Simulation summary

formula	symmetry	functional	result
K$_2$ZnTe$_2$	Ibam	r²SCAN+rVV10	computed Kane energy E$_P$ of the lowest direct interband transition 0.08 eV
K$_3$Cu$_4$S$_4$	P2/m	r²SCAN+rVV10, from the optical spectrum	ħω_p (Drude) 1.78 eV
CsN$_3$S$_3$	R3m	r²SCAN	crystal density 2.52 g/cc; formation energy ΔE$_{cp}$ relative to the most competing phases 523 meV per atom; energy of cohesion 3.28 eV/atom
Mo$_2$BTeSe$_4$	P3m1	HSE06	computed direct band gap 1.60 eV
ThPN	P21/m	HSE06	crystal density 7.68 g/cc
Li$_5$Zn$_2$Al$_5$H$_4$	R$\bar{3}$m	r²SCAN+rVV10	E$_f$ -0.23 eV/atom
Nb3Te	Pm-3n	r²SCAN+rVV10	volume per atom 18.1 A^3/atom
HgTeO3	P21	r²SCAN+rVV10	volume per atom 15.8 A^3/atom